Relaxed structures from a DFT study of interstitial Cu at the perfect basal screw dislocation in GaN (P63mc)

They can include metastable forms and reference structures, such as a clean host or a free molecule. Learned potentials proposed many of the starting structures, and made any amorphous part.

The defect in the dipole's cell (CuGa288N288, charge +1), relaxed in r2SCAN:
577
Lattice="16.6421 -15.5336 1.5917 16.5744 15.5336 -1.592 0 0 12.7345" pbc="T T T"
N 23.267 7.451 -0.726
Ga 10.377 8.048 -0.605
N 12.217 7.435 -0.465
Ga 21.433 8.105 -0.54
N 21.435 10.056 -0.508
Ga 12.228 10.647 -0.463
N 21.394 4.947 -0.446
Ga 12.224 5.487 -0.414
N 17.739 7.463 -0.422
Ga 15.898 8.091 -0.401
N 15.901 10.041 -0.395
Ga 17.738 10.689 -0.398
N 15.906 4.864 -0.324
Ga 17.738 5.515 -0.345
N 17.736 12.637 -0.319
Ga 15.899 13.267 -0.285
N 12.204 2.26 -0.19
N 17.727 2.274 -0.166
Ga 15.891 2.916 -0.16
N 15.938 -0.32 0.129
Ga 17.763 0.33 0.105
Ga 12.24 0.316 0.175
N 3.857 2.278 0.213
Ga 29.735 2.91 0.192
N 17.771 -2.905 0.331
Ga 15.928 -2.27 0.299
N 21.473 -0.403 0.255
N 26.009 2.214 0.349
N 12.246 -2.914 0.383
Ga 21.393 -2.376 0.448
N 10.43 -0.321 0.372
Ga 10.412 -2.265 0.524
N 10.403 -5.485 0.64
Ga 7.607 2.9 0.566
N 7.61 4.851 0.622
Ga 26.047 5.499 0.598
Ga 23.306 -4.889 0.717
N 23.296 -2.895 0.744
Ga 23.311 -0.383 0.792
Ga 24.199 8.094 0.845
Ga 6.7 -4.838 0.92
Ga 24.205 2.899 0.906
N 24.219 4.861 0.927
N 27.033 -5.54 0.981
N 6.69 -2.884 0.955
Ga 9.444 5.474 0.978
N 9.434 7.428 0.975
Ga 27.049 -2.319 1.13
N 20.496 7.485 1.071
Ga 13.14 8.073 1.136
N 13.146 10.022 1.135
Ga 20.504 10.688 1.102
N 28.878 -2.939 1.236
Ga 4.854 -2.264 1.171
N 9.391 2.248 1.242
N 13.149 4.852 1.2
Ga 20.488 5.544 1.159
N 14.98 7.449 1.191
Ga 18.657 8.108 1.164
N 18.662 10.054 1.183
Ga 14.982 10.671 1.202
N 27.096 -0.372 1.35
Ga 6.643 0.353 1.318
N 20.482 2.269 1.306
N 18.662 4.876 1.253
Ga 14.982 5.5 1.256
N 14.985 12.619 1.294
Ga 18.659 13.272 1.281
N 4.837 -0.314 1.393
N 14.969 2.267 1.445
Ga 13.135 2.906 1.392
Ga 18.65 2.927 1.4
N 32.536 -0.318 1.471
Ga 1.149 0.33 1.488
Ga 28.893 0.309 1.465
N 14.994 -13.264 1.727
N 18.694 -0.319 1.728
Ga 15 0.32 1.7
Ga 20.51 0.342 1.744
Ga 18.675 -12.613 1.756
N 13.178 -0.323 1.78
N 28.814 2.255 1.781
Ga 4.792 2.925 1.846
N 18.691 -10.663 1.916
Ga 15.006 -10.033 1.918
N 15.007 -2.911 1.904
Ga 13.169 -2.271 1.948
Ga 18.678 -2.272 1.925
Ga 26.985 2.898 1.933
N 13.169 -10.678 1.975
Ga 20.528 -10.028 2.007
N 15.002 -8.083 1.991
Ga 18.684 -7.451 2.015
N 18.686 -5.5 2.008
Ga 15.004 -4.861 1.991
Ga 9.444 0.319 1.954
N 6.588 2.244 2.031
N 20.527 -8.078 2.108
Ga 13.163 -7.448 2.051
N 13.168 -5.5 2.066
Ga 20.523 -4.889 2.106
N 20.51 -2.936 2.06
N 9.464 -8.084 2.21
Ga 9.47 -4.847 2.243
N 9.462 -2.899 2.156
N 26.988 4.843 2.15
Ga 6.661 5.478 2.207
Ga 24.238 -7.474 2.329
N 24.249 -5.511 2.322
N 24.366 -0.493 2.346
Ga 24.313 -2.43 2.428
N 7.633 -5.486 2.488
Ga 7.64 -2.25 2.537
Ga 23.269 5.506 2.518
N 23.265 7.455 2.46
Ga 26.113 -4.928 2.568
N 23.207 2.183 2.637
N 10.389 4.844 2.607
Ga 10.374 8.054 2.586
Ga 21.431 8.109 2.644
N 26.131 -2.986 2.686
N 21.432 4.872 2.733
N 12.214 7.436 2.721
N 21.436 10.057 2.677
Ga 12.223 10.65 2.724
N 3.921 -2.895 2.762
N 7.688 -0.308 2.755
Ga 10.377 2.9 2.833
Ga 12.222 5.487 2.77
Ga 17.734 5.513 2.838
N 17.737 7.46 2.762
Ga 15.898 8.091 2.783
N 15.903 10.04 2.792
Ga 17.74 10.685 2.786
Ga 29.794 -2.284 2.856
Ga 26.112 0.284 2.928
Ga 21.417 2.919 2.862
N 15.902 4.863 2.861
N 17.738 12.634 2.866
Ga 15.902 13.265 2.902
N 29.806 -0.335 3.037
Ga 3.901 0.342 3.034
N 12.204 2.259 2.993
N 17.723 2.273 3.012
Ga 15.889 2.915 3.02
N 2.077 -0.312 3.054
Ga 31.625 0.321 3.088
N 17.753 -13.258 3.326
Ga 15.922 -12.62 3.333
N 15.925 -0.321 3.311
Ga 17.746 0.33 3.283
N 21.464 -0.337 3.396
Ga 12.238 0.316 3.356
N 3.857 2.276 3.397
Ga 29.746 2.911 3.379
N 15.93 -10.671 3.496
Ga 17.767 -10.03 3.514
N 17.759 -2.909 3.518
Ga 15.921 -2.271 3.483
N 26.015 2.223 3.523
N 21.459 -10.658 3.601
Ga 12.247 -10.036 3.59
N 12.234 -8.086 3.649
N 17.764 -8.08 3.601
Ga 15.924 -7.447 3.583
N 15.927 -5.496 3.586
Ga 17.762 -4.861 3.59
N 12.245 -2.917 3.565
Ga 21.462 -2.296 3.64
N 10.429 -0.322 3.554
Ga 23.262 0.344 3.614
Ga 21.457 -7.466 3.72
N 21.46 -5.515 3.708
Ga 12.241 -4.863 3.662
Ga 10.412 -2.264 3.706
Ga 10.396 -7.443 3.789
N 10.402 -5.494 3.821
Ga 7.608 2.899 3.751
N 7.611 4.849 3.808
Ga 26.053 5.501 3.776
N 23.3 -8.099 3.898
Ga 23.299 -4.912 3.909
N 23.279 -2.965 3.936
Ga 24.202 8.102 4.027
Ga 6.701 -4.837 4.102
N 6.69 -2.885 4.138
Ga 24.23 2.917 4.078
N 24.217 4.854 4.093
N 27.027 -5.532 4.176
Ga 9.444 5.474 4.162
N 9.433 7.426 4.161
N 20.499 7.465 4.245
Ga 27.049 -2.297 4.319
Ga 20.495 5.518 4.325
Ga 13.137 8.078 4.32
Ga 18.66 8.101 4.345
N 13.143 10.026 4.32
Ga 20.504 10.691 4.285
N 28.872 -2.935 4.423
Ga 4.854 -2.264 4.354
N 9.392 2.247 4.427
N 13.146 4.854 4.384
N 18.661 4.875 4.433
Ga 14.978 5.501 4.439
N 14.977 7.45 4.375
N 18.666 10.049 4.366
Ga 14.98 10.673 4.386
N 27.064 -0.351 4.493
Ga 6.644 0.352 4.502
N 20.461 2.269 4.501
N 14.98 12.622 4.478
Ga 18.66 13.273 4.465
N 4.838 -0.315 4.577
Ga 28.872 0.312 4.638
N 14.965 2.268 4.626
Ga 13.131 2.908 4.575
Ga 18.637 2.928 4.579
N 32.543 -0.319 4.662
Ga 1.153 0.33 4.675
N 15.003 -13.264 4.913
Ga 18.676 -12.613 4.94
N 18.673 -0.321 4.903
Ga 14.989 0.321 4.881
Ga 20.482 0.341 4.904
N 13.17 -0.324 4.963
N 28.816 2.259 4.962
Ga 4.792 2.924 5.03
N 18.692 -10.663 5.1
Ga 15.011 -10.032 5.102
N 15.003 -2.912 5.088
Ga 13.165 -2.272 5.131
Ga 18.681 -2.273 5.1
Ga 9.445 0.319 5.138
Ga 26.992 2.908 5.108
N 13.175 -10.676 5.159
Ga 20.528 -10.029 5.193
N 15.002 -8.082 5.175
Ga 13.163 -7.447 5.233
Ga 18.688 -7.446 5.199
N 13.166 -5.499 5.249
N 18.691 -5.493 5.191
Ga 15.002 -4.861 5.174
N 20.521 -2.908 5.224
N 6.588 2.243 5.216
N 20.527 -8.081 5.297
Ga 20.529 -4.866 5.279
N 9.464 -2.898 5.339
N 24.32 -0.344 5.279
N 26.991 4.853 5.329
N 9.462 -8.084 5.394
Ga 9.472 -4.846 5.424
Ga 6.66 5.48 5.391
Ga 24.24 -7.473 5.517
N 24.249 -5.518 5.508
Ga 24.257 -2.287 5.507
N 23.266 7.464 5.636
N 7.635 -5.481 5.67
Ga 26.088 -4.882 5.746
Ga 7.641 -2.249 5.72
Ga 23.264 5.518 5.687
N 23.181 2.237 5.793
N 10.389 4.843 5.791
Ga 10.369 8.071 5.764
Ga 21.428 8.109 5.819
N 3.922 -2.893 5.945
N 26.077 -2.928 5.856
N 7.69 -0.308 5.939
N 21.425 4.888 5.918
N 12.209 7.443 5.904
N 17.736 7.463 5.943
N 21.436 10.057 5.858
Ga 12.214 10.662 5.904
Ga 29.789 -2.278 6.04
Ga 10.377 2.901 6.019
Ga 21.387 2.944 6.046
N 15.9 4.865 6.042
Ga 12.219 5.492 5.954
Ga 17.731 5.516 6.016
Ga 15.896 8.093 5.965
N 15.902 10.042 5.974
Ga 17.739 10.686 5.967
N 17.736 12.635 6.048
Ga 26.067 0.314 6.071
Ga 15.9 13.268 6.083
N 2.08 -0.312 6.24
N 29.792 -0.328 6.213
Ga 3.903 0.343 6.219
N 12.205 2.26 6.178
N 17.711 2.274 6.193
Ga 15.879 2.918 6.202
Ga 31.616 0.322 6.269
N 17.756 -13.258 6.511
Ga 15.927 -12.618 6.519
N 15.911 -0.322 6.492
Ga 12.24 0.316 6.542
Ga 17.724 0.33 6.456
N 21.428 -0.314 6.56
Ga 23.214 0.385 6.588
N 3.858 2.278 6.582
Ga 29.748 2.915 6.561
N 15.933 -10.669 6.681
Ga 17.769 -10.027 6.697
N 17.76 -2.909 6.697
Ga 15.92 -2.271 6.664
N 10.431 -0.32 6.739
N 26.002 2.255 6.689
N 21.46 -10.659 6.785
Ga 12.251 -10.03 6.771
N 12.236 -8.081 6.832
N 17.765 -8.077 6.784
Ga 15.925 -7.444 6.766
N 15.927 -5.494 6.769
Ga 12.242 -4.86 6.845
Ga 17.763 -4.86 6.771
N 12.245 -2.914 6.75
Ga 21.457 -2.277 6.811
Ga 21.462 -7.451 6.9
N 21.469 -5.494 6.884
Ga 10.413 -2.262 6.89
Ga 7.609 2.901 6.935
Ga 10.399 -7.436 6.969
N 10.403 -5.488 7.002
N 7.611 4.85 6.991
Ga 26.057 5.522 6.952
N 23.298 -8.099 7.082
Ga 23.307 -4.86 7.068
N 23.292 -2.897 7.075
Ga 24.221 2.965 7.216
Ga 24.203 8.118 7.204
N 27.016 -5.509 7.348
Ga 6.699 -4.832 7.283
N 6.69 -2.881 7.321
N 24.218 4.895 7.256
Ga 9.443 5.479 7.342
N 9.43 7.432 7.337
N 20.494 7.482 7.424
Ga 4.855 -2.261 7.537
Ga 27.025 -2.272 7.485
Ga 20.481 5.542 7.503
Ga 13.137 8.082 7.501
Ga 18.654 8.108 7.527
N 13.142 10.031 7.497
N 18.663 10.055 7.549
Ga 20.502 10.695 7.466
N 28.854 -2.922 7.602
N 9.392 2.248 7.611
N 13.146 4.855 7.566
N 18.653 4.883 7.613
Ga 14.978 5.503 7.623
N 14.976 7.452 7.558
Ga 14.979 10.676 7.567
Ga 18.659 13.275 7.647
N 27.034 -0.323 7.653
Ga 6.645 0.354 7.686
N 20.438 2.289 7.685
N 14.977 12.625 7.658
N 4.839 -0.312 7.761
N 32.539 -0.317 7.842
Ga 28.852 0.318 7.811
N 14.967 2.269 7.814
Ga 13.132 2.909 7.76
Ga 18.615 2.938 7.76
Ga 1.15 0.332 7.857
N 15.002 -13.263 8.096
Ga 18.677 -12.611 8.125
N 18.641 -0.324 8.075
Ga 14.997 0.322 8.073
Ga 20.421 0.359 8.053
N 28.81 2.266 8.139
N 13.176 -0.322 8.15
Ga 4.793 2.927 8.213
N 13.177 -10.672 8.34
N 18.693 -10.661 8.284
Ga 15.013 -10.03 8.285
N 15.006 -2.909 8.273
Ga 13.168 -2.27 8.316
Ga 18.68 -2.275 8.279
Ga 9.446 0.32 8.323
Ga 26.992 2.926 8.274
Ga 20.53 -10.025 8.374
N 15.004 -8.08 8.358
Ga 13.166 -7.442 8.416
Ga 18.688 -7.443 8.382
N 13.168 -5.495 8.433
N 18.693 -5.489 8.374
Ga 15.004 -4.859 8.358
N 20.524 -2.904 8.4
N 24.313 -0.308 8.419
N 6.588 2.245 8.399
N 20.528 -8.075 8.476
Ga 20.531 -4.861 8.454
N 9.465 -2.893 8.522
N 26.994 4.869 8.503
N 9.465 -8.067 8.575
Ga 9.473 -4.84 8.606
Ga 6.662 5.485 8.572
Ga 24.238 -7.46 8.691
N 24.245 -5.5 8.676
Ga 24.249 -2.251 8.67
Ga 23.257 5.566 8.848
N 23.26 7.499 8.81
N 7.636 -5.47 8.851
Ga 26.084 -4.866 8.924
Ga 7.641 -2.248 8.904
N 23.164 2.388 8.874
Ga 10.372 8.063 8.938
N 26.067 -2.907 9.035
N 10.388 4.847 8.973
Ga 21.421 8.125 9.001
N 21.432 10.069 9.041
N 3.921 -2.89 9.127
N 7.69 -0.306 9.123
N 21.413 4.936 9.098
Ga 12.221 5.491 9.137
N 12.211 7.441 9.086
N 17.737 7.466 9.128
Ga 15.896 8.094 9.149
Ga 12.218 10.662 9.083
Ga 29.784 -2.273 9.215
Ga 26.048 0.34 9.245
Ga 10.377 2.903 9.202
Ga 21.352 3.01 9.215
N 15.901 4.865 9.226
Ga 17.731 5.519 9.204
N 15.901 10.043 9.155
Ga 17.738 10.69 9.15
N 17.735 12.638 9.23
Ga 15.898 13.268 9.265
N 2.078 -0.31 9.422
N 29.784 -0.323 9.384
Ga 3.902 0.344 9.402
Ga 31.611 0.324 9.448
Ga 23.037 0.541 9.449
N 12.204 2.261 9.362
N 17.717 2.275 9.384
Ga 15.884 2.917 9.39
N 17.754 -13.256 9.695
Ga 15.923 -12.617 9.704
N 15.931 -0.318 9.686
N 21.376 -0.315 9.69
Ga 12.241 0.317 9.727
Ga 17.753 0.331 9.662
Ga 29.735 2.916 9.745
Ga 15.923 -2.268 9.85
N 3.858 2.279 9.765
N 15.931 -10.668 9.866
Ga 17.768 -10.027 9.881
N 12.247 -2.912 9.935
N 17.764 -2.903 9.883
N 10.431 -0.32 9.924
N 25.997 2.28 9.852
N 21.461 -10.654 9.968
Ga 12.255 -10.024 9.952
N 12.239 -8.076 10.014
N 17.765 -8.077 9.965
Ga 15.925 -7.444 9.951
N 15.929 -5.493 9.953
Ga 12.245 -4.857 10.03
Ga 17.764 -4.857 9.955
Ga 21.465 -2.274 9.983
Ga 21.462 -7.454 10.08
N 21.469 -5.497 10.061
Ga 10.413 -2.263 10.075
Ga 7.608 2.902 10.117
Ga 26.077 5.549 10.13
Ga 10.404 -7.423 10.151
N 10.404 -5.479 10.185
Ga 23.305 -4.869 10.239
N 23.301 -2.896 10.249
N 7.611 4.852 10.173
N 23.301 -8.091 10.262
Ga 24.24 3.087 10.309
N 24.236 4.987 10.4
Ga 24.2 8.101 10.4
N 27.022 -5.52 10.514
Ga 6.7 -4.834 10.47
N 6.69 -2.882 10.506
Ga 9.442 5.48 10.525
N 9.431 7.436 10.519
N 20.494 7.499 10.61
Ga 4.854 -2.263 10.721
Ga 27.032 -2.275 10.662
N 13.149 4.854 10.749
Ga 20.479 5.564 10.698
N 14.979 7.451 10.741
Ga 13.139 8.077 10.683
Ga 18.653 8.114 10.713
N 13.143 10.027 10.677
N 18.66 10.059 10.733
Ga 20.502 10.692 10.654
N 28.86 -2.921 10.78
N 27.033 -0.319 10.825
N 9.391 2.249 10.794
N 18.658 4.879 10.797
Ga 14.981 5.501 10.808
Ga 14.98 10.674 10.75
N 14.979 12.624 10.842
Ga 18.659 13.274 10.83
N 4.838 -0.313 10.944
Ga 6.644 0.353 10.869
N 20.466 2.282 10.865
Ga 13.134 2.908 10.944
Ga 18.633 2.929 10.949
N 32.535 -0.316 11.021
Ga 1.148 0.331 11.039
Ga 28.858 0.32 10.985
N 14.969 2.269 11
N 14.993 -13.261 11.279
Ga 18.676 -12.611 11.308
N 13.178 -0.322 11.334
N 18.719 -0.312 11.283
Ga 15 0.322 11.257
Ga 20.544 0.354 11.292
N 28.794 2.264 11.326
Ga 4.792 2.926 11.396
N 13.169 -10.672 11.526
N 18.693 -10.66 11.467
Ga 15.008 -10.031 11.47
N 15.003 -8.081 11.542
Ga 15.004 -4.859 11.543
N 15.008 -2.909 11.458
Ga 13.169 -2.27 11.501
Ga 18.684 -2.267 11.463
Ga 9.445 0.32 11.506
Ga 26.96 2.904 11.475
Ga 20.529 -10.024 11.558
Ga 13.163 -7.445 11.603
Ga 18.685 -7.448 11.566
N 13.168 -5.496 11.618
N 18.69 -5.495 11.557
Ga 20.527 -4.882 11.63
N 20.521 -2.923 11.562
Cu 23.716 1.017 11.647
N 6.588 2.245 11.582
N 20.529 -8.073 11.659
N 9.463 -2.898 11.707
N 26.974 4.851 11.695
N 9.476 -8.048 11.757
Ga 9.471 -4.846 11.793
Ga 6.661 5.483 11.756
Ga 24.236 -7.459 11.875
N 24.245 -5.488 11.866
Ga 24.308 -2.431 11.856
N 7.633 -5.479 12.039
N 24.497 -0.544 12.047
N 23.209 2.695 12.003
Ga 26.116 -4.917 12.11
Ga 7.64 -2.249 12.089
Ga 23.268 5.484 12.065
N 26.13 -2.981 12.221
N 10.388 4.847 12.156
N 3.921 -2.892 12.313
N 7.689 -0.307 12.307
Ga 29.786 -2.278 12.399
Ga 10.377 2.902 12.384
Ga 21.364 3.009 12.396
Ga 26.191 0.267 12.52
N 2.076 -0.311 12.604
N 29.782 -0.326 12.568
Ga 3.901 0.342 12.585
Ga 31.611 0.322 12.63
N 17.752 -13.257 12.877
Ga 15.92 -12.619 12.885
N 15.929 -10.67 13.048
Ga 12.242 -10.035 13.142
Ga 17.766 -10.03 13.064
N 17.763 -8.08 13.149
Ga 15.924 -7.445 13.134
N 15.93 -5.494 13.136
Ga 17.766 -4.86 13.14
N 21.46 -10.656 13.151
N 12.235 -8.085 13.201
Ga 12.243 -4.859 13.215
Ga 21.459 -7.455 13.267
Ga 10.401 -7.432 13.345
N 21.463 -5.492 13.254
N 23.3 -8.092 13.445
